Computed values

1. the reaction CoCl2* + H* → CoCl* + HCl* on Co/Si-terminated CoSi(100): rev-vdW-DF2 length of the breaking Co-Cl bond in the transition state 2.88 Å, dTS(Cl-H), forming bond 1.30 Å, abs(ν_imag) at the TS, rigid slab 24 1/cm, net Bader charge of the adsorbate at the transition state -0.48 e, E_ZPE(TS) − E_ZPE(IS) 0.00 eV
2. dissociation of adsorbed CoCl into adsorbed Co and adsorbed Cl on Al/Co-terminated CoAl(110): rev-vdW-DF2 (remark: the program warned about an electronic state) length of the breaking Co-Cl bond in the transition state 2.59 Å, abs(ν_imag) at the TS, rigid slab 76 1/cm, net Bader charge of the adsorbate at the transition state -1.01 e, E_ZPE(TS) − E_ZPE(IS) -0.01 eV